Calculations on interstitial Br in Hg2CdTe3 (Cc) with the study of a defect (r2SCAN+rVV10, against HSE06's band edges) yield a defect's formation energy in mid-gap, under the growth that favours it of 1.44 eV and an interstitial's formation energy in mid-gap, from its element of 0.36 eV.
With the study of a defect (r2SCAN, against HSE06's band edges), we obtain for a substitutional Cu impurity at the Be site in ordered BeSiAs1.5P0.5 (C2) a defect's formation energy in mid-gap, under the growth that favours it of 0.32 eV.
With the study of a defect (r2SCAN+rVV10, against HSE06's band edges), we obtain for a substitutional Fe impurity at the B site in hexagonal boron nitride a defect's formation energy in mid-gap, under the growth that favours it of 4.22 eV.
Calculations on interstitial H in inverse spinel zinc orthostannate (Imma) with the study of a defect (r2SCAN, against HSE06's band edges) yield a defect's formation energy in mid-gap, under the growth that favours it of 0.04 eV.
Calculations on a substitutional As impurity at the N site in MgB9N (R-3m) with the study of a defect (r2SCAN, against HSE06's band edges) yield a defect's formation energy in mid-gap, under the growth that favours it of 2.88 eV and a defect's formation energy in mid-gap on its cheapest site, under the growth that favours it of 2.88 eV.
With the study of a defect (r2SCAN, against HSE06's band edges), we obtain for a substitutional vanadium impurity at the In site in ordered CuInSe0.5S1.5 (C2) a defect's formation energy in mid-gap, under the growth that favours it of 0.64 eV and a defect's formation energy in mid-gap on its cheapest site, under the growth that favours it of 0.64 eV.
With the study of a defect (r2SCAN, against HSE06's band edges, with one trapped carrier's self-interaction removed), we obtain for Lu on Hf's site in Ag2HfTeO6 (R3) a defect's formation energy in mid-gap, under the growth that favours it of 1.16 eV.
Calculations on Au on Zn's site in Zn2TeSe (P-4m2) with the study of a defect (r2SCAN+rVV10, against HSE06's band edges, with one trapped carrier's self-interaction removed) yield a defect's formation energy in mid-gap, under the growth that favours it of 0.84 eV.
Calculations on a substitutional vanadium impurity at the Al site in Al2O3 (aluminum oxide) (Pbcn) with the study of a defect (r2SCAN, against HSE06's band edges) yield a defect's formation energy in mid-gap, under the growth that favours it of 1.01 eV.
With the study of a defect (r2SCAN+rVV10, against HSE06's band edges), we obtain for a substitutional Mg impurity at the Ga site in delta-gallium(II) selenide (P6_3mc) a defect's formation energy in mid-gap, under the growth that favours it of 0.92 eV.
With the study of a defect (r2SCAN, against HSE06's band edges), we obtain for a substitutional Hg impurity at the B site in chalcopyrite CuBSe2 a defect's formation energy in mid-gap, under the growth that favours it of 0.81 eV.
Calculations on Zr on P's site in Cu2P7 (C2/m) with the study of a defect (r2SCAN, against HSE06's band edges) yield a defect's formation energy in mid-gap, under the growth that favours it of 2.56 eV.
Calculations on interstitial Li in As2Te2Se (R-3m) with the study of a defect (r2SCAN+rVV10, against HSE06's band edges) yield a defect's formation energy in mid-gap, under the growth that favours it of 0.96 eV and an interstitial's formation energy in mid-gap, from its element of -1.15 eV.
Calculations on interstitial Be in Sc2Mo3O12 (scandium molybdate) (Pbcn) with the study of a defect (r2SCAN, against HSE06's band edges) yield a defect's formation energy in mid-gap, under the growth that favours it of 0.09 eV and an interstitial's formation energy in mid-gap, from its element of -3.51 eV.
Calculations on interstitial Ag in Al2CTe (I-42d) with the study of a defect (r2SCAN, against HSE06's band edges) yield a defect's formation energy in mid-gap, under the growth that favours it of 2.51 eV and an interstitial's formation energy in mid-gap, from its element of 2.51 eV.
Calculations on interstitial H in LaBiO3 (R3c) with the study of a defect (r2SCAN, against HSE06's band edges) yield a defect's formation energy in mid-gap, under the growth that favours it of 0.89 eV.